Calculated properties

Q: What does PBEsol ΔSCF on HSE06 geometries give for an O atom (bonded to 2 Zn at 1.98 to 2.00 Å and 2 In at 2.19 Å; 2.7 Å from the defect's centre; 6.4 Å into the amorphous InGaZnO4 from the interface) at interstitial O (charge -2; 4.4 Å into the amorphous InGaZnO4 from the interface) in a stack of amorphous InGaZnO₄ with an amorphous SiO₂ overlayer (remark: atoms' shifts narrowly missed their lab check; one small model of the interface; atoms move off their sites)?
A: The core-hole relaxation contribution to the O 1s chemical shift vs. the defect-free a-InGaZnO₄ interior average is -0.02 eV.

Task: estimate the r2SCAN ΔSCF on r2SCAN+rVV10 geometries result for a surface O atom (bonded to H and 2 Zn; accepting an H bond from O; 0.2 Å above the adsorbate-free surface's top heavy atom) beside intact adsorbed SiF4 on hydroxylated wurtzite ZnO(0001), with 5.6 bridging OH per nm² (coverage 0.92 per nm²) (remark: its lab check passed, but had no case like this; the slab has an unscreened polarization field; a bond of the surface opens).
Answer: final-state contribution to the O 1s core-level shift relative to the substrate peak 1.09 eV